First-principles data

Formula, Space group, System, Method, Remark, Result
NbN, -, "(10-10) film, about 10 Å thick, with In for the outermost Nb", GGA-PBEsol, -, mean nearest-neighbour (NN) spacing 2.170 Å; geometric thickness (center to center of the outermost atoms) 10.55 Å; first-neighbor distance from a substitutional site to the film's host atoms 2.589 Å
trigonal GaInSe2, "P-3m1, No. 164", "atomically thin sheet, 3 layers", HSE03, doubtful, IP 5.90 eV